Simulation summary

With GGA-PBEsol, we obtain for Co6TiSiGe5 (space group P6mm) (+1.5% uniaxial strain along [0001], other dimensions held) a net spin moment of 0.03 μ_B/atom.
With PBE+U, we obtain for Gd<sub>2</sub>Au<sub>7</sub>AlP<sub>3</sub> (space group I-4m2) a theoretical E<sub>CBM</sub> − E<sub>VBM</sub> over the mesh k-points only (may exceed the true E<sub>g</sub>, taken as 0 if below 0.1 eV) of 0.00 eV.
Calculations on hexagonal La<sub>2</sub>O<sub>2</sub>S (+2.4% [0001] uniaxial strain) with r2SCAN meta-GGA yield a theoretical bandgap energy of 3.33 eV.
With GGA-PBEsol, we obtain for YAlS<sub>3</sub> (space group R-3c) a directionally averaged hole effective mass (harmonic mean) of 0.439 mₑ.
With revPBE+D3(BJ), we obtain for LuGaAl<sub>2</sub>O<sub>6</sub> (space group R3) (remark: without LO-TO splitting) a top zone-centre optical mode of 704 cm⁻¹.
With PET-OMat-S (machine-learned potential), we obtain for RuCuAl<sub>12</sub> (space group Amm2) an E<sub>form</sub> of -0.15 eV atom⁻¹.
Calculations on Ba2TiSnO6 (space group P4/mmm) (-1.2% uniaxial strain along [001]) with LDA+U yield a mean atomic volume of 12.9 Å³ per atom.
With GGA-PBEsol, we obtain for ordered Hf<sub>0.5</sub>Zr<sub>0.5</sub>O<sub>2</sub> (space group P-4m2) (-3% [001] uniaxial strain) an a of 3.582 Å, a cell parameter along the c axis of 4.999 Å, a theoretical density of 8.639 g/cm3, a mean nearest-neighbour (NN) spacing of 2.080 Å, a shortest bond length from O to its first coordination sphere of 2.075 Å and a longest O–X distance (X = first-shell neighbor) of 2.085 Å.
Calculations on Nb<sub>5</sub>C<sub>2</sub>N<sub>3</sub> (space group Immm) (-1.2% equibiaxial strain in (001)) with GGA-PBE yield a N(E) within ~0.2 eV of E<sub>F</sub> of 0.405 states/eV per atom, a strain-induced change in total energy of 5.480 meV per atom and a direction-averaged in-plane stress σ<sub>ip</sub> (positive for tension) of -6.613 GPa.
Calculations on TaWAs2 (space group Pmm2) with r2SCAN meta-GGA yield a N(E) within ~0.2 eV of E<sub>F</sub> of 0.396 states/eV per atom and a mean Fermi speed of 4.353 10⁵ m/s.
With PBE0, we obtain for ordered Ge<sub>0.375</sub>Si<sub>0.625</sub> (space group Amm2) a theoretical smallest direct gap of 1.783 eV.
With GGA-PBE, we obtain for anatase-type ZrO<sub>2</sub> (space group I4<sub>1</sub>/amd) a relative energy vs. the P21/c polymorph of 7.35 meV per atom.
With HSE03, we obtain for Na2LiSbO4 (space group P-6m2) (-0.5% biaxial strain in the (0001) plane) a theoretical bandgap energy of 0.00 eV.
With GW (G₀W₀@PBE), we obtain for zinc-blende ZnS (space group F-43m) a theoretical bandgap energy of 3.13 eV. When it is measured, the band gap is 3.8 eV (zincblende, direct).
With HSE06@PBE, we obtain for ordered Cd<sub>0.5</sub>Zn<sub>0.5</sub>Te (space group R3m) a theoretical bandgap energy of 1.36 eV.
Calculations on ordered Cd<sub>2</sub>PbS<sub>2.5</sub>Te<sub>0.5</sub> (space group P3m1) with revPBE yield an E<sub>form</sub> of -0.55 eV atom⁻¹.